DFT results

Formula  Space group  Case  Theory  Result  experimental value
magnesium metastannate  R3c  -1% uniaxial deformation along [0001]  DFT-PBE  E(ε) − E(0) 0.647 meV per atom; uniaxial normal stress (compression negative) -1.988 GPa  -
Cr3GaO  Pm-3m  at 5 GPa  DFT-PBEsol  density of states within about 0.2 eV of the Fermi energy 0.932 states/eV per atom  -
SSe₃TaW  P3m1  -  DFT (LDA)  density of states within about 0.2 eV of the Fermi energy 0.438 states/eV per atom  -
3R-tungsten(IV) selenide  -  -  DFT (LDA)  calculated energy band gap 0.9 eV  WSe2 (phase not stated): band gap = 1.2 eV (indirect, bulk, p-type)
BiFe₂LaO₆  R32  -  DFT-PBEsol  V/N 11 Å3/atom  -
AlCo₂Rh  Pmmm  -  DFT-PBEsol  total magnetic moment per atom 0.6 μB per atom  -
N₅Ti₂V₂Zr  Immm  +1% isotropic strain within the (001) plane  GFN1-xTB (tight binding)  V/N 9 Å3/atom  -
disodium tetrasulfide  I4̄2d  -  PBE+D3(BJ)  formation energy from the elements -0.7 eV per atom  formation enthalpy = -49.2 kcal/mol (298 K)